First-principles data

Task: estimate the r2SCAN+rVV10 result for Rb3PaPu2Te6 (space group C2/m).
Answer: site moments (Pa) 1.19 μB and site moments (Pu) 5.24 μB

Q: What does r2SCAN+U give for Rb2Np3IrO12 (space group P1)?
A: The site moments (Ir) is -0.47 μB.